We ran LDA on NbMn in Pm-3m and found that its stiffness matrix element C44 is 62.60 GPa, its Voigt-Reuss-Hill Poisson ratio ν_VRH is 0.337, its longitudinal wave velocity of the polycrystalline aggregate is 6.523 km/s, its isotropic aggregate V_S is 3.232 km/s and its θ_D from the mean sound velocity is 451.3 K.

When SnPdSc in F-43m is calculated with LDA, the theoretical VBM–CBM gap is 0.00 eV.

When Al3N2As in P3m1 is calculated with OFR2, the mean density of states in a window of roughly ±0.2 eV centred on E_F is 0.169 states/eV per atom.

When InAl2Sb3 in I-4m2 is calculated with PBEsol, the θ_D from the mean sound velocity is 245.8 K.

When ZnBe₂Se₃ in Cc (under biaxial strain of +2.4% in the (001) plane) is calculated with PBEsol, the total (electronic + ionic) dielectric constant is 9.0.

When LuNaO₂ in P6₃/mmc (-1% [1-100] uniaxial strain) is calculated with PBEsol, the mean atomic volume is 13.1 Å3/atom.

When ordered In₀.₂₅Ga₀.₅Al₀.₂₅As in Pmm2 (under biaxial strain of +2.4% in the (100) plane) is calculated with SevenNet-0 (machine-learned potential), the lowest ω_opt(Γ) (< 0 if imaginary) is 52.00 1/cm.

When CuMo₂Ti₂ in I4/mmm is calculated with PBEsol, the bulk modulus is 182 GPa.

When TiSi5C6 in P3m1 is calculated with r2SCAN+D3(BJ)-ATM, the reciprocal of the direction-averaged inverse hole effective mass is 0.755 m_e.

When Sc2Ga2AlAs5 in I-4m2 is calculated with PET-OMAD-S (machine-learned potential), the formation energy per atom is -0.49 eV per atom.

We ran HSE06 on FeNb₃Ti₂ in R-3m and found that its mean atomic volume is 16.8 Å3/atom.

When InY₂Ge in Amm2 is calculated with r2SCAN+SOC, the mean density of states in a window of roughly ±0.2 eV centred on E_F is 0.626 states/eV per atom and the mean Fermi speed is 3.799 10⁵ m/s.

When Ni₃IrCo₅ in P31m is calculated with r2SCAN, the mean atomic volume is 11.2 Å3/atom.

When PbTi2SnO6 in Amm2 (+3.6% biaxial strain in the (001) plane, other dimensions held) is calculated with r2SCAN, the strain energy per atom is 29.79 meV/atom and the mean in-plane stress (negative in compression) is 8.998 GPa.

When Al₃NiMn₂ in P4/mmm is calculated with HSE06 (remark: doubtful), the bulk modulus is 94 GPa.

When rock-salt BaO in Fm-3m (+1.5% shear deformation between [001] and [110]) is calculated with rigid-ion Morse (force field), the strain energy per atom is 0.250 meV/atom and the stress in shear is 0.257 GPa.

When Mn7Pd in Im-3m is calculated with PBEsol, the lowest ω_opt(Γ) (< 0 if imaginary) is -55.93 1/cm.

We ran rVV10 on CdAuI₃ in C2/m and found that its formation energy per atom is -0.61 eV per atom.

We ran rev-vdW-DF2 on Sn₂CsF₅ in I4/mmm and found that its mean atomic volume is 18.6 Å3/atom.

We ran PBEsol on Zr3TiN4O2 in Amm2 (remark: doubtful: it relaxed to a cell whose proportions differ from the given one's by over 8%) and found that its bulk modulus is 160 GPa.

We ran r2SCAN on Ga₆InAs₅Sb₂ in Imm2 (under biaxial strain of -2% in the (001) plane) and found that its lowest ω_opt(Γ) (< 0 if imaginary) is 31.96 1/cm.

When ZnSiN2 in I-42d (-2% biaxial strain in the (110) plane) is calculated with PET-OMat-S (machine-learned potential), the lowest ω_opt(Γ) (< 0 if imaginary) is 174.2 1/cm.

We ran PBEsol on Ca₄AsSeSCl in I-4m2 (-1% [100] uniaxial strain) and found that its theoretical VBM–CBM gap is 1.22 eV.

When Al₂La₂Y in Cmmm is calculated with PBEsol, the mean density of states in a window of roughly ±0.2 eV centred on E_F is 1.490 states/eV per atom, the shear modulus (VRH average) is 19.28 GPa, the Young's modulus (Voigt–Reuss–Hill average) is 50.17 GPa, the ħω_p (directional average) is 3.045 eV, the mean ρ_0 × λ over crystal directions is 15.16 10⁻¹⁶ Ω m² and the Voigt-Reuss-Hill Poisson ratio ν_VRH is 0.301.

When CdGa4P4S in R3m is calculated with RS-DDH, the theoretical direct band gap is 2.249 eV.

We ran rev-vdW-DF2 on ordered Hf₀.₅Zr₀.₅Se₁.₅Te₀.₅ in P3m1 and found that its lowest ω_opt(Γ) (< 0 if imaginary) is 28.65 1/cm.

When SrRuIrO6 in P312 is calculated with WC, the magnetization M is 0.09 Bohr magnetons per atom.

When ordered ScSb₀.₂P₀.₈ in Immm is calculated with LDA, the theoretical VBM–CBM gap is 0.00 eV.

When SnSe2 in Fd-3m is calculated with r2SCAN+D3(BJ), the threshold energy for strong absorption (10 per micrometer) is 2.420 eV, the reflectance R at λ = 589 nm is 30.66 %, the index of refraction at 589 nm is 3.453, the index of refraction at 193 nm is 1.474 and the Im(ñ) at 193 nm is 2.712. In experiments on SnSe2 (P-3m1), the refractive index is 3.26 (in the basal plane).

When TaZrScO₆ in P4₂nm is calculated with r2SCAN, the electron band mass is 1.48 m_e.

When Co₄N in Pm-3m (under biaxial strain of -1.5% in the (111) plane) is calculated with r2SCAN+rVV10, the magnetization M is 1.34 Bohr magnetons per atom.

When W4S6TeSe in Cm is calculated with vdW-DF-cx, the reciprocal of the direction-averaged inverse hole effective mass is 0.884 m_e.